First-principles data

Formula	System	Method	On-site force constant of Hf (softest direction) [eV/Å²]	On-site force constant of Hf (intermediate direction) [eV/Å²]	On-site force constant of Hf (stiffest direction) [eV/Å²]
InN	hafnium-on-indium substitution, defect charge of +1	hybrid DFT (HSE06)	24.7	26.8	26.8